DFT results

At the PET-MAD-S 1.6 (machine-learned potential) level, a substitutional tin impurity at the indium site (site 2 of 2) in In₂N₆Sc₃Y (Pm) (1 out of 4) shows an energy of substitution of 0.30 eV.
According to r²SCAN+D3(BJ), a neutral aluminum antisite on the arsenic site (site 3 of 7) in Al₃As₇Ga₃In (R3m) (42-atom supercell) (remark: doubtful: the moment doesn't fit the electron count, so bands are partly filled on this k-mesh) has a M_tot per cell of 1 μB and a highest spin magnetic moment among all atomic sites of 0.135 μB.
At the BEEF-vdW level, InRh₂U₂(100) (P4/mbm) (7.5 Å thick layer) shows a total magnetic moment per atom of 0.89 μB/atom.
According to r²SCAN, B₄Ti₃V (Cm) has an average distance between V and its 7 nearest neighbours of 2.339 angstrom and an average distance between Ti and its 7 nearest neighbours of 2.356 angstrom.